DFT results

Formula; Symmetry; System; Theory; Result; observed
Cs2ThBr5I; I4mm, no. 107; ε_[100] = +0.8%, uniaxial; PBE0; V/N 44.2 Å3/atom; -
Ru4Ni2Al3Ga3; I4/mmm, no. 139; -; PET-OMat-S (machine-learned potential); V/N 13.3 Å3/atom; -
Zn6S5Te; P3m1, no. 156; -; MS2; theoretical minimum direct band gap 0.459 eV; -
GeSiC2; R3m, no. 160; shear strain of +3.6% between the [1-100] and [0001] directions; WC; "total energy per atom referenced to zero strain 5.072 meV/atom; shearing stress (τ) 3.753 GPa"; -
stannite Cu2HgSiTe4; I-42m, no. 121; +1% equibiaxial strain in (110); PET-MAD-S 1.6+D3(BJ) (machine-learned potential); lowest optical-branch frequency at the BZ center (negative for an imaginary mode) 37.99 1/cm; -
Li2O; Fm-3m; -; PET-OMat-S (machine-learned potential); "lattice thermal conductivity at 300 K, averaged over x, y and z 19.88 W/mK; directionally averaged lattice thermal conductivity at 300 K without isotope scattering 20.57 W/mK"; -
TiN; P63/mmc, no. 194; initial structure: wurtzite; r²SCAN; "phonon-induced electrical resistivity parallel to the basal plane at 300 K 24.34 μΩ-cm; c-axis electron-phonon resistivity at 300 K 12.76 μΩ-cm; EPC constant λ 0.723; mean free path of electrons at 300 K 5.131 nm"; "TiN (fcc, Fm-3m): resistivity 21.7 μΩ cm (293 K); TiN (rock-salt, Fm-3m): resistivity 25 μΩ cm"
Cu5AgO2; Cm; -; r²SCAN; "ρ_calc 8.086 g/cm³; mean nearest-neighbor separation 2.011 Å; unit-cell edge length a 4.826 Å; unit-cell parameter b 8.334 Å; unit-cell edge length c 4.765 Å; conventional unit cell angle β 101.3 °"; -